crystal  space group  case  method  remark  surface energy relative to the bulk and H2 molecules [J/m²]
cubic SiSn  I2_13, #199  (001) facet, 7.1 Å film, hydrogen-capped  DFT-LDA  doubtful: it includes the strain energy of another functional's geometry  -0.044
tetragonal SnGe2  I4_1/amd, #141  (101) facet, 8.2 Å film, hydrogen-capped  HSE06 hybrid DFT  doubtful: it includes the strain energy of another functional's geometry  0.323